First-principles data

DFT (PBEsol) gives Ti₃Nb₂C₄ (space group #12) (-2.4% (010) biaxial strain) a density of states within about 0.2 eV of the Fermi level of 0.343 states/eV per atom, an energy relative to the unstrained cell of 23.99 meV/atom and a mean in-plane stress, positive in tension of -13.83 GPa. DFT (PBEsol) predicts that orthorhombic AgCNS (space group Pnnm) has a hole mass (harmonic mean over directions) of 0.772 m_e and a median energy of the optical transitions of 5.920 eV. TASK predicts that Ga₄PBi₃ (space group #215) (using the Ga₄AsBi₃ cell parameters) has a computed band gap of 0.0 eV. TM gives K2TaAlO6 (space group P4/mmm) (P4/mmm order with 67% unlike pairs) a density of states within about 0.4 eV of the Fermi level of 0.639 states/eV per atom.